1. orthorhombic UReOs [Cmcm, No. 63]: DFT (r2SCAN) energy of formation -0.12 eV per atom